First-principles data

1. Si(111), with one H on each top Si atom, reaction Si-H* + MoO2Cl2 → Si-MoO2Cl* + HCl (ligand exchange on a hydrogen-ended surface), 1.15 nm² cell: transition-state theory on HSE06-D3(BJ)//r2SCAN+rVV10 with a ωB97M-V cluster correction (remark: not checked against measurements) log10 of the number of barrier crossings per second per free site from the gas at 1 Torr, 100 °C -14.5, log10 of the number of barrier crossings per second per free site from the gas at 1 Torr, 200 °C -11.2, log10 of the number of barrier crossings per second per free site from the gas at 1 Torr, 300 °C -9.0, log10 of the number of barrier crossings per second per free site from the gas at 1 Torr, 400 °C -7.4, log10 k_ads→TS (k in s⁻¹) at 100 °C -8.1, log10 k_ads→TS (k in s⁻¹) at 200 °C -3.8
2. H loss from cyclo[CCCH2CHCHCCHCH]* to the surface, giving cyclo[CCCH2CHCCCHCH]* + H*, on Al/Ir-terminated IrAl(110): rev-vdW-DF2 (remark: not checked against measurements) energy change of the surface reaction, each species adsorbed on its own -0.27 eV
3. bare TiN(100), reaction [C4H9S]* + MoCl5 → Cl* + [C4H9S]MoCl4 at a full inhibitor layer of butanethiol (bound by BuSH → C4H9S* + ½ H2; 5.6 per nm²), less one molecule per cell,, 1.78 nm² cell: optB88-vdW//r2SCAN+rVV10 (remark: not checked against measurements; from a constrained structure, not a true saddle; the reference layer relaxed to a lower form; the top may be a constrained point on the way into the layer) apparent activation energy relative to the separated reactants -0.39 eV
4. dehydrated amorphous SiO2 surface exposing strained silicon atoms and bearing 1.4 free OH groups per square nanometer, surface Si atom (bonded to 3 O, and to Br of the adsorbate; 1.5 Å below the adsorbate-free surface's top heavy atom) beside reacted HfBr4 (split into Br3Hf (on O and Si) and Br (on Si)), surface coverage 0.69 nm⁻²: r2SCAN+rVV10 (remark: one small patch, and a learned potential made the glass; the surface is metastable, as it has a lower form; other products may be lower) smallest bond length d(Si–O) 1.63 Å, length of the longest silicon–oxygen bond 1.65 Å, substrate–adsorbate bond distance d(Si–Br) 2.25 Å
5. ZrAl [Cmcm], zirconium–aluminum divacancy: r2SCAN (remark: not checked against measurements; uses lower magnetic states in which it wasn't relaxed) complex binding energy (positive = bound) for Al vacancy and Zr vacancy 0.73 eV
6. the gas-phase dissociation Ru(CO)4(NH3) → Ru(CO)4 + NH3: B2GP-PLYP-D3(BJ)//ωB97X-D3(BJ) (remark: not checked against measurements) bond dissociation energy (BDE) at 0 K 0.92 eV
7. H3PO4 attack on SiF3-OB(OH)3⁻, a cluster representing borosilicate glass, with Si–O bond breaking in aqueous medium, 3 additional explicit H₂O, etchant at 1 mol L⁻¹, associative reaction path: r2SCAN-D4/SMD//B3LYP-D4 (remark: this method missed its lab check) Gibbs energy change ΔG for forming the prereaction complex from the separated reactants at 25 °C -14.3 kJ/mol, G_rel of the 1st TS (forming Si–O bond, 25 °C, zero at separated reactants) 5.2 kJ/mol, Gibbs free energy of the first intermediate (adduct) relative to the separated reactants at 25 °C -6.6 kJ/mol, G(TS2) − G(separated reactants) for H transfer at 25 °C 10.2 kJ/mol, Gibbs energy ΔG of the 2nd intermediate (addition complex) relative to the infinitely separated reactants at 25 °C 2.6 kJ/mol, Gibbs energy ΔG of transition state 3 (silicon–oxygen bond formation) at 25 °C with respect to the reactants at infinite separation 11.4 kJ/mol
8. an isolated pair of neutral In and Xe atoms, lowest electronic state found, spin-unrestricted: scalar-relativistic LDA (remark: unlike r2SCAN's) net number of unpaired electrons at 0.7 Å 1